First-principles data

With DFT (PBEsol), we obtain for CoPdAs in P4/nmm (constrained to the CoCuAs lattice) a density of states within about 0.2 eV of the Fermi level of 0.268 states/eV per atom.
With DFT-LDA, we obtain for MnNi5In4 in P4/mmm a density of states within about 0.2 eV of the Fermi level of 0.547 states/eV per atom, a spin polarisation near the Fermi level of -2.61 % and a largest spin moment on one atom of 3.187 μB.
With DFT (PBEsol), we obtain for silicon ditelluride in I4/mcm (under 1.5 GPa pressure) a density of states within about 0.2 eV of the Fermi level of 0.501 states/eV per atom.
With r2SCAN meta-GGA, we obtain for SrMgPd2Zn in I-4m2 a density of states within about 0.2 eV of the Fermi level of 0.345 states/eV per atom.
Calculations on Y4Zn4AlPb in P4/m ((100) in-plane biaxial strain of -2.4%) with DFT (PBEsol) yield a density of states within about 0.2 eV of the Fermi level of 0.676 states/eV per atom, an energy relative to the unstrained cell of 11.33 meV/atom and a mean in-plane stress, positive in tension of -3.535 GPa.
Calculations on LiIrNiGa in F-43m (constrained to the MgIrNiGa lattice) with r2SCAN meta-GGA yield a density of states within about 0.2 eV of the Fermi level of 0.370 states/eV per atom, a mean Fermi velocity of 6.309 10⁵ m/s and a largest spin moment on one atom of 0.078 μB.
Calculations on BaSrMgGa2Sb4 in Cm with mBEEF (remark: doubtful) yield a density of states within about 0.2 eV of the Fermi level of 0.174 states/eV per atom.
Calculations on NaGaSSe in P3m1 with r2SCAN+D3(BJ) yield a density of states within about 0.2 eV of the Fermi level of 1.116 states/eV per atom and a mean Fermi velocity of 2.133 10⁵ m/s.
With rSCAN, we obtain for IrAgNi2Al4 in R-3m a density of states within about 0.2 eV of the Fermi level of 0.328 states/eV per atom.
With r2SCAN meta-GGA, we obtain for PtCoO2 in R-3m (+3% axial strain in the [0001] direction) a density of states within about 0.2 eV of the Fermi level of 0.223 states/eV per atom, an energy relative to the unstrained cell of 16.73 meV/atom and a uniaxial stress, positive in tension of 17.05 GPa.
With r2SCAN meta-GGA, we obtain for Ta3Ru4Cu in Pmmm (-2% axial strain in the [001] direction) a density of states within about 0.2 eV of the Fermi level of 0.301 states/eV per atom, an energy relative to the unstrained cell of 4.750 meV/atom and a uniaxial stress, positive in tension of -4.617 GPa.
With SCAN, we obtain for Mo4Ru5Al in P4/mmm a density of states within about 0.2 eV of the Fermi level of 0.904 states/eV per atom.
With r2SCAN meta-GGA, we obtain for CaAg6Ga2 in P4/mmm (remark: doubtful: the k-mesh, or the interpolation on it, may be too coarse) a density of states within about 0.2 eV of the Fermi level of 0.277 states/eV per atom.
With DFT-LDA, we obtain for Zr4Te5S in C2/m (+3% biaxial strain in the (010) plane, other dimensions held) (remark: doubtful) a density of states within about 0.2 eV of the Fermi level of 0.371 states/eV per atom.
Calculations on CrTi3C2N2 in P3m1 with r2SCAN meta-GGA yield a density of states within about 0.2 eV of the Fermi level of 0.602 states/eV per atom, a shear modulus (Hill average) of 132.0 GPa, a Young's modulus (Hill average) of 340.4 GPa, an elastic constant C11 of 452.8 GPa, an elastic constant C12 of 114.0 GPa and an elastic constant C13 of 182.2 GPa.
Calculations on Ag2AuSb4 in C2/m with DFT-LDA yield a density of states within about 0.2 eV of the Fermi level of 0.474 states/eV per atom, a shear modulus (Hill average) of 10.33 GPa, a Young's modulus (Hill average) of 29.83 GPa, a Poisson's ratio (Hill average) of 0.443, a longitudinal speed of sound in a polycrystal of 3.371 km/s and a transverse speed of sound in a polycrystal of 1.077 km/s.
Calculations on La3RhS2 in I4/mmm with HSEsol+SOC (remark: doubtful) yield a density of states within about 0.2 eV of the Fermi level of 0.612 states/eV per atom.
With HSE06 hybrid DFT, we obtain for Ag2CuGa2 in I4mm a density of states within about 0.2 eV of the Fermi level of 0.282 states/eV per atom.
Calculations on ZnRhTe in F-43m with vdW-DF2 (remark: doubtful: the k-mesh, or the interpolation on it, may be too coarse) yield a density of states within about 0.2 eV of the Fermi level of 0.627 states/eV per atom.
Calculations on NiAl in R-3m with r2SCAN-L yield a density of states within about 0.2 eV of the Fermi level of 0.401 states/eV per atom and a mean Fermi velocity of 6.287 10⁵ m/s.
Calculations on bcc antimony (under 2 GPa pressure) with r2SCAN meta-GGA yield a density of states within about 0.2 eV of the Fermi level of 0.576 states/eV per atom and a mean Fermi velocity of 15.16 10⁵ m/s.
With DFT (PBEsol), we obtain for MnPt3Ni4 in P4/mmm ((001) in-plane biaxial strain of +1%) (remark: not the ground state) a density of states within about 0.2 eV of the Fermi level of 1.469 states/eV per atom, a spin polarisation near the Fermi level of -17.71 %, a largest spin moment on one atom of 3.291 μB, a magnetocrystalline anisotropy (positive for an easy axis) of 0.310 meV/atom, a magnetocrystalline anisotropy per volume (positive for an easy axis) of 3.950 MJ/m³ and an orbital moment of the most magnetic element of 0.005 μB.
With TPSS, we obtain for V2Se in P4/nmm (+0.8% axial strain in the [001] direction) a density of states within about 0.2 eV of the Fermi level of 0.827 states/eV per atom.
Calculations on FeMn2TiO6 in R3 with OFR2 yield a density of states within about 0.2 eV of the Fermi level of 0.453 states/eV per atom, a spin polarisation near the Fermi level of -90.98 % and a largest spin moment on one atom of 4.116 μB.